Calculated properties

## SnCdS₂ (space group C2/m), (001) plane strained biaxially by +2.4%
HSE06 results
calculated smallest direct gap: 1.049 eV

## NiPdScMg (space group F4̄3m)
HISS results
elastic constant C44: 43.88 GPa
Poisson's ratio (Hill average): 0.362
longitudinal speed of sound in a polycrystal: 4.937 km/s
transverse speed of sound in a polycrystal: 2.293 km/s
elastic Debye temperature: 305.6 K

## Ti2NiB2 (space group P4/mbm)
TPSS results
calculated band gap: 0.00 eV

## Sb₃Se₂ (space group R3̄m), (0001) plane strained biaxially by -2.4%
PBEsol results
calculated band gap: 0.00 eV

## Sc₂YLi₃S₃Te₃ (space group P31m), +1.6% equibiaxial strain in (101̄0), other strain components zero
GLLB-SC results
calculated band gap: 2.37 eV

## RuNbP (space group F4̄3m)
HSE06 results
remark: without LO-TO splitting
highest zone-center phonon: 297 cm⁻¹

## CdZnZrY (space group I4/mmm)
N12 results
formation energy: -0.18 eV per atom

## Au₄MnHf (space group C2/m)
r2SCAN results
formation energy: -0.47 eV per atom